DFT results

Calculations on Al2ScInN4 (space group Pmm2, orthorhombic) with PBE yield a mean atomic volume of 12.1 Å3/atom. Calculations on Ti2ZrHfO8 (space group Pmm2, orthorhombic) with PBEsol yield a computed minimum direct band gap of 1.586 eV. With r2SCAN, we obtain for cubic Laves phase Rh2La (remark: doubtful) a DOS near EF (about ±0.2 eV) of 0.448 states/eV per atom. Calculations on TiCaO3 (space group Pm-3m, cubic) (at the lattice parameters of CaZrO3) with MS2 yield a computed minimum direct band gap of 2.412 eV. Experiment gives unstrained TiCaO3 (orthorhombic perovskite, Pnma) a smallest direct gap of 3.5 eV (Gamma-Gamma, approximate).